First-principles data

compound  space group  case  theory  mean distance from Mg to its 6 nearest neighbours [Å]
MgFeS₂O₈  Amm2  superlattice with 2/2 periodicity  PBE  2.123